Calculated properties

| Formula | Symmetry | Functional | Remark | Energy of formation [eV per atom] |
|---|---|---|---|---|
| potassium astatide (KAt) | Fm3̄m, cubic | PBEsol | - | -1.42 |
| AgNi₃Co₄ | P2/m, monoclinic | r²SCAN | doubtful: it includes the strain energy of another functional's geometry | 0.17 |
| HfBaP₂ | R3̄m, rhombohedral | r²SCAN+SOC | - | -1.32 |
| Mo₃TiSSe₇ | Pm, monoclinic | rev-vdW-DF2 | - | -0.78 |